{"compound": "AgIn5S8", "space_group": "#216", "system": "at 300 K", "method": "r2SCAN", "wavenumber below which modes carry 50% of the heat in a polycrystal with 100 nm grains [cm⁻¹]": 43, "wavenumber below which modes carry 90% of the heat in a polycrystal with 100 nm grains [cm⁻¹]": 136}